formula, system, functional, remark, result
"chlorinated monoclinic HfO2(-111), with 2.3 terminal Cl and 6.9 bridging Cl per nm²", "O atom (bonded to C, and to Hf of the surface) of intact adsorbed HCOOH, coverage 0.76 per nm²", r2SCAN ΔSCF on r2SCAN+rVV10 geometries, "its lab check passed, but had no case like this", "binding energy E_b of the oxygen 1s level with respect to the vacuum level of the surface without adsorbates (calibrated to one measured line) 538.96 eV; binding energy offset of the oxygen 1s photoemission peak from the substrate's own peak 1.91 eV; O 1s core-level shift excluding final-state screening, relative to the same line of the substrate 0.66 eV; final-state (screening) contribution to the O 1s binding energy shift from the substrate line 1.25 eV"
α-quartz SiO₂(0001) with a geminal silanol surface concentration of 9.7 × 10¹⁴ cm⁻², "surface O atom (bonded to Si; accepting an H bond from N, accepting an H bond from O; level with the adsorbate-free surface's top heavy atom) beside reacted HNEt2 (turned into C4H12N (with H from the slab, with no bond to the surface)), surface concentration Γ = 0.70 nm⁻²", r2SCAN ΔSCF on r2SCAN+rVV10 geometries, "its lab check passed, but had no case like this; other products may be lower", "binding energy E_b of the oxygen 1s level with respect to the vacuum level of the surface without adsorbates (calibrated to one measured line) 536.11 eV; binding energy offset of the oxygen 1s photoemission peak from the substrate's own peak -1.90 eV; O 1s core-level shift excluding final-state screening, relative to the same line of the substrate -1.57 eV; final-state (screening) contribution to the O 1s binding energy shift from the substrate line -0.33 eV"
"hydroxylated monoclinic ZrO2(-111), with 4.5 bridging OH per nm²", "surface O atom (bonded to H and 2 Zr, and to Si of the adsorbate; 0.2 Å above the adsorbate-free surface's top heavy atom) beside intact adsorbed trisilylamine, coverage 0.75 per nm²", HSE06 ΔSCF on r2SCAN+rVV10 geometries, "its lab check passed, but had no case like this", binding energy E_b of the oxygen 1s level with respect to the vacuum level of the surface without adsorbates (calibrated to one measured line) 536.78 eV; binding energy offset of the oxygen 1s photoemission peak from the substrate's own peak 2.14 eV
hydroxylated anatase TiO₂(001) surface (4.7 terminal OH/nm²), "surface O atom (bonded to 2 Ti, and to Mo of the adsorbate; 0.9 Å below the adsorbate-free surface's top heavy atom) beside intact adsorbed MoO2Cl2, surface concentration Γ = 0.78 nm⁻²", r2SCAN ΔSCF on r2SCAN+rVV10 geometries, "its lab check passed, but had no case like this; the real surface's full reconstruction is left out", "binding energy E_b of the oxygen 1s level with respect to the vacuum level of the surface without adsorbates (calibrated to one measured line) 536.47 eV; binding energy offset of the oxygen 1s photoemission peak from the substrate's own peak 0.82 eV; O 1s core-level shift excluding final-state screening, relative to the same line of the substrate 0.59 eV; final-state (screening) contribution to the O 1s binding energy shift from the substrate line 0.23 eV"